Simulation summary

## a free-standing (110) film of 5 cation layers cut from monoclinic (P21/c) Hf0.5Zr0.5O2, Hf and Zr in alternate planes, bare
r²SCAN+rVV10 results
remark: the same calculation in HSE06 missed its lab check; the k-mesh can miss a band edge
ionisation potential from the bulk valence band maximum at the higher-vacuum-level face: 6.26 eV
bulk-referenced IP of the surface with the lower vacuum energy: 6.16 eV

## a free-standing (110) film of 6 cation layers cut from tetragonal (P42/nmc) ZrO2, indexed on a 3.6 × 3.6 × 5.2 Å cell, with 4 H2O taken up on each face per 26 Å² cell
r²SCAN+rVV10 results
remark: not checked against measurements; some molecules are loosely bound and turn easily; sensitive to the arrangement of H; the k-mesh can miss a band edge
mean ionization potential (IP) of the top and bottom surfaces: 6.55 eV
mean electron affinity of the two faces: 1.94 eV
calculated bandgap energy (counting any surface states): 4.61 eV

## m-HfO2 (110) slab in vacuum (P21/c, 8 cation layers), ε∥ = -1.5% (biaxial), no surface passivation
r²SCAN+rVV10 results
remark: the same calculation in HSE06 missed its lab check; the k-mesh can miss a band edge
ionisation energy from the bulk band edge (mean of both faces): 6.31 eV